Calculated properties

We ran GGA-PBEsol on BaGaGeH (P3m1, no. 156) and found that its Hill-averaged shear modulus GH is 38.98 GPa, its Hill-averaged Young's modulus is 92.54 GPa, its elastic constant C11 is 123.0 GPa, its elastic constant C12 is 22.72 GPa and its elastic constant C13 is 27.16 GPa.